r2SCAN gives a freestanding sheet of orthorhombic Te5 Ti1 in Cmcm, No. 63 (1 layer thick) a density of states within about 0.2 eV of the Fermi level of 0.108 states/eV per atom.